At the r²SCAN level, GaTaO4 in Cmmm shows a nearest neighbours (Ga–O) of 1.97 Å and a nearest neighbours (Ta–O) of 1.97 Å.
At the r2SCAN+rVV10 level, the KBiP₂S₇(100) surface in P2₁/c, No. 14 (terminated by KS₂ over S, from the bulk band edges) shows an ionization energy of 5.75 eV.
According to r²SCAN, the V₆GeSb(110) surface in Pm-3, No. 200 (terminated by half a plane of GeSb over 2 V) has a surface energy of 2.39 J/m².
At the r²SCAN level, the Ir₅Sn₇(211) surface in I4mm, No. 107 (terminated by Sn over IrSn) shows a work function of 4.60 eV.
At the r²SCAN level, the EuNi₂P₄(010) surface in Fddd, No. 70 (terminated by 2 P over EuNi₂) shows a tensile surface stress averaged over directions of 0.5 N/m.
According to HSE, the Y₃Au₃Sb₄(100) surface in I-43d, No. 220 (terminated by 2 Sb over Y₂Au₂, from the bulk band edges) has an electron affinity of 3.84 eV.
According to r2SCAN+U, the Ag₂Co₃(P₂O₇)₂(001) surface in P-1, No. 2 (terminated by O over Ag) has an outer atoms move out from slab middle (O) of -0.11 Å.
According to r2SCAN with HSE06 band edges, a Mg atom occupying an Al lattice site in Ca₂Al₂O₅ in Fmmm, No. 69 (on the 8g position, fractional coordinates 0.32, 0, 0) (remark: further charges may be stable) has a unpaired electrons (charge 0) of 1 and a unpaired electrons (charge -1) of 0.00.
According to HSE, a Ga atom occupying a Hf lattice site complexed with a Ta atom occupying a Hf lattice site in ordered Hf₀.₅Zr₀.₅O₂ in Pc, No. 7 (atomically ordered alloy) (remark: some electrons of Ga_Hf–Ta_Hf(-4) may be the host's own; the host may rearrange around Ga_Hf–Ta_Hf(-4)) has a transition level above valence band (-2/-4) of 5.27 eV and a transition level below conduction band (-2/-4) of 0.31 eV.
According to r2SCAN with HSE06 band edges, an Al atom occupying a C lattice site in Mg₂C₃ in C2/m, No. 12 (2a position (0, 0, 0), optimal growth conditions for forming this defect) has a formation energy with Fermi level in mid gap of 3.73 eV.
At the HSE level, the (110) surface of Rb2PuO2Cl4 in C2/m (ending in Cl over Rb, from the bulk band edges) shows an ionization energy of 7.25 eV.
At the HSE level, the Sr₂Ca₂P₂O(001) surface in I4/mmm, No. 139 (terminated by Sr over P, from the bulk band edges) shows an electron affinity of 1.39 eV.
According to r²SCAN, the La₂Ni₇(10-11) surface in R-3m, No. 166 (terminated by Ni over La, Ni and La) has a work function of 3.02 eV.
According to r²SCAN, the TaCrSi(10-10) surface in P-62m, No. 189 (terminated by Ta over Si) has a tensile surface stress averaged over directions of 3.3 N/m.
According to r2SCAN+rVV10 with HSE06 band edges, interstitial Te in BiScTe₃ in R3m, No. 160 (remark: further charges may be stable) has a zero phonon line (electron capture at charge +1) of 0.97 eV, a relaxation energy (electron capture at charge +1) of 0.20 eV, a mean phonon energy (electron capture at charge +1) of 17 meV, a lower bound on the Huang Rhys factor (electron capture at charge +1) of 12.3, a classical barrier to nonradiative capture (electron capture at charge +1) of 0.73 eV and an emission peak if radiative (electron capture at charge +1) of 0.77 eV.
At the HSE level, the CuPt-ordered In₀.₅Ga₀.₅As(01-18) surface in R3m, No. 160 (terminated by As over InGaAs, from the bulk band edges) shows an ionization energy of 5.18 eV.
According to r²SCAN, C on O's site next to Ta on Hf's site in monoclinic HfO2 in P21/c (remark: the host may rearrange around C_O–Ta_Hf(+5); C_O–Ta_Hf(+5) may not be converged) has a transition level above valence band (+5/+4) of 1.35 eV.
At the DD-RSH-CAM level, a W atom occupying a Ta lattice site in Ca₂Ta₂O₇ in C2/m, No. 12 shows a transition level above valence band (+1/0) of 5.13 eV, a transition level below conduction band (+1/0) of 3.25 eV, a transition level above valence band (0/-1) of 7.01 eV, a transition level below conduction band (0/-1) of 1.37 eV, a transition level above valence band (-1/-2) of 7.02 eV and a transition level below conduction band (-1/-2) of 1.36 eV.
According to r²SCAN, the hexagonal Mn₃Sn(10-11) surface (terminated by 2 Mn over MnSn) has a work function of 3.98 eV.
At the r2SCAN+rVV10 with HSE06 band edges level, antisite Rb on the Li sublattice in Rb₅LiO₂Te in P4/mmm, No. 123 shows a unpaired electrons (charge +1) of 1 and a unpaired electrons (charge 0) of 0.00.
At the r²SCAN level, the (10-10) surface plane of KAs₄O₆(N₃) in P6/mmm, No. 191 (terminated by half a plane of O over 2 As) shows a surface energy of 0.42 J/m².
According to r2SCAN+rVV10, the PbTe₂(100) surface in Pa-3, No. 205 (terminated by Te over Pb) has a tensile surface stress averaged over directions of 0.4 N/m.
According to r²SCAN, the CaGeSiO₅(100) surface in C2/c, No. 15 (terminated by O over O and CaGeSiO, from the bulk band edges) has an ionization energy of 7.29 eV.
At the r²SCAN level, the WRu₃(10-11) surface in P-6m2, No. 187 (terminated by Ru over Ru and W) shows a work function of 4.82 eV.